wurtzite AlN (space group P63mc), W on Al's site, charge +1, spin 1, about C3v symmetry, nucleus: N with 3 Al at 1.91 Å and 1 W at 2.09 Å, 2.09 Å from the atom with the most spin
functional: r²SCAN on HSE06 geometries
¹⁴N quadrupole coupling constant e²qQ/h: 0.90 MHz
N↑ − N↓ in the atom's Voronoi cell: 0.096 electrons

beta-Si3N4 (space group P63/m), Pd on Si's site, charge 0, spin 1, about C1 symmetry, nucleus: N with 2 Si at 1.69 Å and 1 Pd at 1.95 Å, 1.95 Å from the atom with the most spin
functional: r²SCAN on HSE06 geometries
remark: the ground state is unsure; the sign means little, as η is near 1
¹⁴N quadrupole coupling constant e²qQ/h: -1.94 MHz

GaN, Sc-on-Ga substitution neighboring a native N interstitial, charge +1, spin 1, about Cs symmetry, nucleus: N with 4 Ga at 1.90 to 1.96 Å, 2.82 Å from the atom with the most spin, mean of 2 alike
functional: HSE
remark: the sign means little, as η is near 1
¹⁴N quadrupole coupling constant e²qQ/h: -0.60 MHz
EFG asymmetry (Vxx − Vyy)/Vzz: 0.90

h-BN (space group P63/mmc), B on N's site next to Be on B's site, at the measured lattice, charge 0, spin 1/2, about Cs symmetry, nucleus: N with 3 B at 1.45 to 1.47 Å, 2.51 Å from the atom with the most spin, mean of 2 alike
functional: HSE
remark: the sign means little, as η is near 1
¹⁴N quadrupole coupling constant e²qQ/h: 0.25 MHz
EFG asymmetry (Vxx − Vyy)/Vzz: 0.92